DFT results

compound, space group, system, functional, remark, result
WCo₃Al₂, P4/mmm, -, LDA, -, reflectance at 589 nm 56.77 %; refractive index at 589 nm 3.273; extinction coefficient at 589 nm 3.467; refractive index at 193 nm 1.648; extinction coefficient at 193 nm 2.371
AsSb₅, Cm, -2.4% biaxial strain in the (001) plane, r²SCAN+D3(BJ), -, lattice constant a 11.80 Å; lattice constant b 4.012 Å; lattice constant c 8.838 Å; density 6.096 g/cm³; mean distance to the nearest neighbour 2.762 Å; shortest distance from As to its first shell of neighbours 2.670 Å
Rh₆SnPb, Cm, -, HSE06, -, density of states within about 0.4 eV of the Fermi level 0.757 states/eV per atom
ordered Ba₀.₇₅Sr₀.₂₅NiO₂, Imm2, -1% uniaxial strain along [001], r2SCAN, -, lattice constant a 5.692 Å; lattice constant b 9.509 Å; lattice constant c 9.002 Å; density 5.879 g/cm³; mean distance to the nearest neighbour 2.071 Å; shortest distance from O to its first shell of neighbours 1.875 Å
HfVAl₂N₂, Amm2, -, MACE-MPA-0 (machine-learned potential), without LO-TO splitting, top optical phonon 520 cm-1
RuNiCu₉Al, P3m1, -, HSE06, -, computed band gap 0.0 eV
ordered GaTe₀.₁₂₅Se₀.₅S₀.₃₇₅, P3m1, at 2 GPa, mBEEF, -, computed band gap 0.7 eV
Mn₂CrGeS₆, R3, "+4.5% uniaxial strain along [0001], other dimensions held", HSE06, -, computed band gap 0.0 eV